First-principles data

PtRh2ScB in P4/mmm, no. 123, on the lattice of ScRh2NiB by HSE06 => DOS near E_F (about ±0.2 eV) 0.038 states/eV per atom
In2AuNi in R3m, no. 160 by AM05 => DOS near E_F (about ±0.2 eV) 0.498 states/eV per atom, Fermi velocity averaged over the Fermi surface 6.059 10⁵ m/s
Al4N3P in P3m1, no. 156, on the lattice of Ga4N3P by PBEsol => DOS near E_F (about ±0.2 eV) 0.060 states/eV per atom
Mo3Ta2Ti in P4/mmm, no. 123 by PBEsol => DOS near E_F (about ±0.2 eV) 1.080 states/eV per atom, polycrystalline shear modulus in the Voigt-Reuss-Hill approximation 56.15 GPa, VRH Young's modulus 155.4 GPa, C11 340.2 GPa, C12 156.1 GPa, C13 172.3 GPa
MgLa2YN in P4/mmm, on the lattice of MgLa2InN by r2SCAN => DOS near E_F (about ±0.2 eV) 1.039 states/eV per atom
L12 Ru3Nb, -1% uniaxial strain along [001] by SCAN => DOS near E_F (about ±0.2 eV) 1.000 states/eV per atom, Fermi velocity averaged over the Fermi surface 5.218 10⁵ m/s, ΔE vs. the undeformed cell 0.779 meV atom⁻¹, uniaxial stress (tension positive) -2.531 GPa
GaCuPdIr in F-43m, no. 216, +2% biaxial strain in the (001) plane by HSE06 => DOS near E_F (about ±0.2 eV) 0.242 states/eV per atom, Fermi velocity averaged over the Fermi surface 7.939 10⁵ m/s, ΔE vs. the undeformed cell 7.482 meV atom⁻¹, mean in-plane normal stress in the tension-positive convention 4.540 GPa
GaNi2Ag in P4/mmm, no. 123 by WC => DOS near E_F (about ±0.2 eV) 0.321 states/eV per atom